| crystal | space group | system | functional | remark | result |
|---|---|---|---|---|---|
| Al | Fm-3m | Co-O pair (Co on Al's site and interstitial O), 108-site supercell, 3.37 Å apart, sharing 2 host neighbours, O beside 4 Al | r²SCAN | - | μ(Co) 0.04 Bohr magnetons; μ(O) 0.00 Bohr magnetons |
| TaSi₂ (tantalum disilicide) | P6₂22 | vacancy-mediated cobalt diffusion, occupying the Si lattice site, associated with a missing Si atom | PBEsol on r2SCAN geometries | - | Co magnetic moment in the lowest-energy configuration 0.0 Bohr magnetons |
| Ta₂C (tantalum hemicarbide) | P3̄m1 | vacancy-mediated cobalt diffusion, occupying the Ta lattice site, associated with a missing Ta atom | HSE06 on r2SCAN geometries | a hybrid on so coarse a k-mesh is unreliable in a metal | Co magnetic moment in the lowest-energy configuration 2.02 Bohr magnetons |
| RuAl (ruthenium aluminide) | Pm3̄m | substitutional Co on the Al sublattice at an anti-phase boundary on (112), fault vector 1/2[111̄], slid laterally off the ideal configuration | r²SCAN | this method probably overstates the magnetism | magnetic moment of Co at the site nearest the fault plane 1.87 Bohr magnetons; magnetic moment of the cobalt atom at a site remote from the fault plane 2.14 Bohr magnetons |
| Ti2N | P42/mnm | Co migration by the vacancy mechanism, on Ti's site, paired with a vacancy of Ti | r²SCAN | - | Co magnetic moment in the lowest-energy configuration 1.22 Bohr magnetons; ground-state relaxation volume -7.6 Å³; shortest Co-N distance in the lowest-energy state 1.98 Å |
| Ti₅Si₃ (pentatitanium trisilicide) | P6₃/mcm | vacancy-mediated cobalt diffusion, occupying the Ti lattice site, associated with a missing Ti atom | optB86b-vdW on r2SCAN geometries | - | local magnetic moment on Co in the transition state 0.0 Bohr magnetons |
| NiSi (nickel monosilicide) | Pnma | vacancy-mediated cobalt diffusion, substitutional on the Ni site, paired with a Ni vacancy, b < a < c setting | optB86b-vdW on r2SCAN geometries | - | local magnetic moment on Co in the transition state 0.0 Bohr magnetons |
| Mo (molybdenum) | Im3̄m | Co solute atom at the (110) surface, Co adsorbed on the terrace of unreconstructed stepped (5 4 1̄), with 11.5 Å terraces and step edges parallel to [11̄1], one adatom every 8.1 Å along the step direction | RPBE on rescaled PBEsol geometries | - | μ(Co) 0.9 Bohr magnetons |
| Ir (iridium) | Fm3̄m | cobalt on the iridium sublattice at the γ_us configuration for (111) slip by 1/6[112̄] | r²SCAN | - | magnetic moment of Co at the site nearest the fault plane 1.97 Bohr magnetons; magnetic moment of the cobalt atom at a site remote from the fault plane 1.98 Bohr magnetons |